Computed values

compound; symmetry; system; experiment; method; remark; formation energy [eV]
rock-salt rubidium bromide; Fm-3m, cubic; Li_i^{×}, 32-atom cell, Br-rich growth conditions; -; optB88-vdW; doubtful: it includes the strain energy of another functional's geometry; 1.33
La5YO9; R3, rhombohedral; V_La^{×} (site 3 of 3), 30-atom host supercell, chemical potentials taken from the elemental phases; -; PBE; doubtful: it includes the strain energy of another functional's geometry; 12.72
ordered CdSe0.75S0.25; P-43m, cubic; V_Cd^{×}, 32-atom host supercell, chemical potentials taken from the elemental phases; -; MACE-MPA-0 (machine-learned potential); -; 2.17
ordered NaAgSe0.25S0.25Te0.5; I4mm, tetragonal; V_Na^{×} (next to 4 Ag, 1 Se and 4 Te), 24-atom host supercell, chemical potentials taken from the elemental phases; -; r²SCAN; -; 2.15
beta-InSe; P63/mmc; neutral In vacancy, 32-atom cell, Se-rich; -; LDA; -; 1.49
Ti2NbAl9; P-1, triclinic; V_Al^{×} (site 4 of 4), 24-atom host supercell, chemical potentials taken from the elemental phases; -; r²SCAN; -; 2.58
ordered Sc0.5In0.5N; P-3m1, trigonal; V_Sc^{×} (site 1 of 2), 36-atom host supercell, chemical potentials taken from the elemental phases; -; LDA; doubtful: it includes the strain energy of another functional's geometry; 9.57
ordered TiTa0.5Nb0.5Si4; Cm, monoclinic; V_Si^{×} (site 3 of 6), 24-atom host supercell, chemical potentials taken from the elemental phases; -; PET-OMat-S (machine-learned potential); -; 0.94
hafnium nitride; P6_3/mmc, hexagonal; V_Hf^{×}, Hf-rich chemical potentials, 36 atoms per supercell, biaxial ε_∥ = +1% in (0001); -; PBEsol; -; 4.08
ZrSnTe4; P2/m, monoclinic; Sn_Te^{×} (next to 2 Sn and 1 Zr), 24-atom host supercell, chemical potentials taken from the elemental phases; -; LDA; doubtful: it includes the strain energy of another functional's geometry; 0.40
ordered Hf0.75Zr0.25C; Cmmm, orthorhombic; V_Zr^{×}, 32-atom host supercell, chemical potentials taken from the elemental phases; -; MACE-MPA-0 (machine-learned potential); -; 7.77
ordered AlAs0.5Sb0.5; P3m1, trigonal; As_Sb^{×} (site 3 of 3), 48-atom host supercell, chemical potentials taken from the elemental phases; -; r²SCAN; -; -0.77
ordered In0.8Al0.2As; Cm, monoclinic; V_As^{×} (site 1 of 5), 30-atom host supercell, chemical potentials taken from the elemental phases; -; PET-OMat-S (machine-learned potential); -; 2.46
demicheleite-(Br) (BiSBr); Pnma; neutral Br-on-S antisite, 24-atom cell, from the pure elements; -; PBE+D3(BJ); -; 0.57
ordered Hf0.5Ti0.5Si0.5Ge0.5; P1, triclinic; V_Ge^{×} (next to 3 Hf, 2 Si and 4 Ti), 32-atom host supercell, chemical potentials taken from the elemental phases; -; PBE; doubtful: it includes the strain energy of another functional's geometry; 1.95
Ga3PO7; R3m, rhombohedral; V_O^{×} (3-fold site), 33-atom host supercell, chemical potentials taken from the elemental phases; -; LDA; doubtful: it includes the strain energy of another functional's geometry; 5.17
MgZnO2; Cm; neutral Li interstitial, 36-atom cell, from the pure elements; -; MACE-MPA-0 (machine-learned potential); -; 0.20
LaAuAl3; I4mm, tetragonal; Al_Au^{×}, 25-atom host supercell, chemical potentials taken from the elemental phases; -; PBE+D3; doubtful: it includes the strain energy of another functional's geometry; 1.42
ZrTi2GeO8; Pm, monoclinic; V_O^{×} (site 7 of 8), 24-atom host supercell, chemical potentials taken from the elemental phases; -; r2SCAN+rVV10; doubtful: it includes the strain energy of another functional's geometry; 6.26
Si; P-1; neutral Si vacancy (site 1 of 4), 32-atom cell, from the pure elements; -; spline MEAM (force field); -; 2.60
Ge3Si3C; Cm, monoclinic; V_Si^{×} (site 6 of 6), 28-atom host supercell, chemical potentials taken from the elemental phases; -; PET-OMAD-S (machine-learned potential); -; 1.78
In4Al2As5Sb; Cm, monoclinic; V_As^{×} (site 4 of 5), 36-atom host supercell, chemical potentials taken from the elemental phases; -; PET-OMat-S+D3(BJ) (machine-learned potential); -; 2.39
CaPbMo2O8; I-4, tetragonal; V_O^{×} (site 2 of 2), 24-atom host supercell, chemical potentials taken from the elemental phases; -; r²SCAN; -; 5.12
ordered AlAs0.5P0.5; P3m1, trigonal; P_As^{×} (site 2 of 3), 48-atom host supercell, chemical potentials taken from the elemental phases; -; PBEsol+D3(BJ); doubtful: it includes the strain energy of another functional's geometry; -0.31
Ga3SbAs2; P3m1, trigonal; V_Ga^{×} (site 1 of 6), 48-atom host supercell, chemical potentials taken from the elemental phases; -; LDA; doubtful: it includes the strain energy of another functional's geometry; 3.11
W; Im-3m; neutral W vacancy, 32-atom cell, from the pure elements; W (bcc, Im-3m): vacancy formation energy = 3.5 eV (monovacancy, positron annihilation); PBEsol; doubtful; 3.54
HfNbAlC; P-3m1, trigonal; V_Al^{×}, 32-atom host supercell, chemical potentials taken from the elemental phases; -; PET-OMAD-S (machine-learned potential); -; 2.58
CaRuN2; R3m; neutral Ca vacancy, 28-atom cell, from the pure elements; -; PBE; -; 2.25
TiSn3S4Se4; P3m1; neutral Se vacancy (site 3 of 4), 36-atom cell, from the pure elements; -; PBE+D3(BJ); -; 1.30
rock-salt MgS; Fm-3m; neutral Cu interstitial, 32-atom cell, Mg-rich; -; PET-OMAD-S (machine-learned potential); -; 1.99
ordered In0.75Ga0.25P0.5As0.5; Pmm2, orthorhombic; In_P^{×} (next to 2 Ga and 2 In), 32-atom host supercell, chemical potentials taken from the elemental phases; -; MACE-MPA-0+D3(BJ) (machine-learned potential); -; 1.62
NbWS4; P-6m2; neutral Li interstitial, 24-atom cell, from the pure elements; -; PBE+D3(BJ); -; -2.12